{"formula": "the gas-phase dissociative ionization e⁻ + SnHCl2 → SnCl2 + H⁺ + 2 e⁻", "xc": "ωB97M-V//ωB97X-D3(BJ)", "remark": "not checked against measurements", "thermochemical threshold energy at 0 K [eV]": 14.50}
{"formula": "Si₃Ge in the P-4m2 structure with 2.08% substitution of Si by Al (7.5×10²⁰ cm⁻³)", "case": "ordered alloy, periodic array of neutral dopants, site beside 2 Si and 2 Ge, at the undoped r2SCAN lattice, site symmetry mm2, no spin-orbit coupling", "xc": "TASK on r2SCAN geometries", "remark": "not checked against measurements; another form is close in energy, and other methods may prefer it", "shift of the valence band edge on doping (aligned at the host's cores) [eV]": 0.108, "spectral weight kept by the valence band edge [%]": 97, "share of the valence band edge on Al [%]": 1.9, "shift of the conduction band edge on doping (aligned at the host's cores) [eV]": 0.058, "spectral weight kept by the conduction band edge [%]": 98, "share of the conduction band edge on Al [%]": 0.8}
{"formula": "Al₈Mo₃", "sg": "No. 12", "case": "Al vacancy defect, cell with β = 101°", "xc": "DFT (PBEsol)", "remark": "the same calculation in r2SCAN missed its lab check on diffusion in compounds", "effective formation energy (stoichiometric crystal at 300 °C) [eV]": 2.11}
{"formula": "rutile tin dioxide", "case": "defect pair of substitutional Al on the Sn site and an O vacancy defect, charge +2, spin 1/2, about Cs symmetry, nucleus: Sn with 6 O at 2.04 to 2.10 Å, 4.91 Å from the atom with the most spin, mean of 2 alike", "xc": "hybrid DFT (HSE06)", "remark": "the isotropic part lacks core polarization", "principal ¹¹⁹Sn hyperfine value (smallest in size) [MHz]": 10.2, "principal ¹¹⁹Sn hyperfine value (middle in size) [MHz]": 11.6, "principal ¹¹⁹Sn hyperfine value (largest in size) [MHz]": 11.7}
{"formula": "hydroxylated monoclinic HfO2(-111), with 2.3 terminal OH and 2.3 bridging OH per nm²", "case": "band of the Hf-Cl stretch of Cl bonded to Hf (one mode per cell) at the reacting site after the step O-H* + O-HfCl3* → (O)2HfCl2* + HCl (earlier: HfCl4 binds at O-H and loses Cl as HCl), 1.3 nm² cell", "xc": "rev-vdW-DF2", "remark": "the product may have lower forms", "mean length of the stretching bonds [Å]": 2.357}
{"formula": "clean MgO(100) surface with an adsorbed Ag_5 cluster", "case": "lowest form found, unreacted with the surface", "xc": "r2SCAN+rVV10", "remark": "this method missed its lab check", "binding energy per atom against isolated adatoms (positive if bound) [eV]": 1.05, "energy to detach one atom as an isolated adatom [eV]": 1.41, "energy per atom relative to the bulk metal [eV]": 1.37, "binding energy per atom against free atoms (positive if bound) [eV]": 1.81, "energy to split into adsorbed clusters of 3 and 2 atoms [eV]": 1.56}
{"formula": "amorphous indium zinc oxide with an atomic In:Zn ratio of 1:2", "case": "Zn atom (bonded to 4 O at 1.91 to 2.12 Å), defect-free, quenched sample 2", "xc": "LAK on r2SCAN geometries", "remark": "such values missed their lab check; a learned potential made the glass", "quadrupole coupling C_Q of ⁶⁷Zn [MHz]": 14.5}
{"formula": "a-SiO₂ surface at a coverage of 4.1 Si-CH₃ nm⁻²", "case": "etch step (*O)3Si(CH3) + HF(g) → (*O)2SiF(CH3) + *OH (HF breaking the Si-O back bond), at the Si that starts bonded to O at 1.61, O at 1.64, O at 1.66 and C at 1.84 Å, whose 1.66 Å bond breaks, 1.45 nm² cell", "xc": "r2SCAN+rVV10", "remark": "one patch of a glass that a learned potential made; one site of one small amorphous model", "Si-F distance at the transition state (a bond that the reaction forms) [Å]": 1.94, "O-H distance at the transition state (a bond that the reaction forms) [Å]": 1.09, "F-H distance at the transition state (a bond that the reaction breaks) [Å]": 1.28, "Si-O distance at the transition state (a bond that the reaction breaks) [Å]": 1.87, "lower bound on the transition state's imaginary frequency [cm-1]": 491}
{"formula": "Cl-decorated O vacancy near the interface of amorphous SiO₂ on amorphous InGaZnO₄", "case": "1.2 Å into the amorphous InGaZnO4 from interface 2", "xc": "HISS", "remark": "one site in one model; an unsure charge correction; not checked against measurements", "binding energy (positive if bound) relative to a free Cl atom (charge -1 before and after) [eV]": 2.92}
{"formula": "surface step NH₃* + F* → NH₂* + HF* on the (321) face of molybdenum", "xc": "RPBE//rev-vdW-DF2", "remark": "not checked against measurements", "reaction energy (each species adsorbed separately) [eV]": 0.85}
{"formula": "Y dopant on the Hf site at the 180° (100) domain wall in orthorhombic Pca2_1 Hf₀.₅Zr₀.₅O₂", "case": "with the tetragonal pattern reversed and the polar layers in register, cations ordered in planes that alternate along c, charge -1, defect at (0, 0, 0) of the non-polar parent's cell, one defect per 51 Å² of wall", "xc": "r2SCAN+rVV10", "shortest bond of Y (at its best place at the wall) [Å]": 2.15, "Bader charge of Y (at its best place at the wall) [e]": 2.24, "shortest bond of Y (in its preferred domain) [Å]": 2.15, "Bader charge of Y (in its preferred domain) [e]": 2.24}
{"formula": "decomposition of surface-bound CH₃CHCH₂ to surface-bound CH₃CCH₂ and hydrogen adatom on Cu(111)", "xc": "RPBE//rev-vdW-DF2", "remark": "not checked against measurements", "reaction energy (each species adsorbed separately) [eV]": 0.98}
{"formula": "reaction 1/2 [RuCl4]2(g) + 4 HI(g) → Ru(s) + 2 I2(g) + 4 HCl(g)", "xc": "rev-vdW-DF2", "remark": "this method missed its lab check, putting depositions too far uphill", "electronic reaction energy [eV]": -1.34, "reaction free energy with each gas at 1 bar (200 °C) [eV]": -2.14, "reaction free energy with each gas at 1 bar (300 °C) [eV]": -2.31, "reaction free energy with each gas at 1 bar (400 °C) [eV]": -2.49}
{"formula": "gaseous AsBr2⁻", "case": "singlet, anion of: arsenic dibromide", "xc": "B2GP-PLYP-D3(BJ)//ωB97X-D3(BJ)", "remark": "a ground state's spin is unsure", "electronic energy of the triplet relative to the singlet [eV]": 0.01}
{"formula": "the gas-phase reaction As(OEt)3 + HF → AsF(OEt)2 + EtOH", "xc": "transition-state theory on r2SCAN-D4//PBE0-D3(BJ)", "remark": "not checked against measurements; the barrier from the reactants' complex may be much higher", "log10 of the rate per molecule in s⁻¹ under 100 Pa of the co-reactant (200 °C)": -1.7, "log10 of the rate per molecule in s⁻¹ under 100 Pa of the co-reactant (300 °C)": -1.0, "log10 of the rate per molecule in s⁻¹ under 100 Pa of the co-reactant (400 °C)": -0.5}
{"formula": "gold", "sg": "No. 225", "case": "substitutional In on the Au site at the (111) intrinsic stacking fault", "xc": "r2SCAN (VASP)", "remark": "not checked against measurements", "segregation energy (on the site nearest the fault plane, negative if bound) [eV]": -0.065}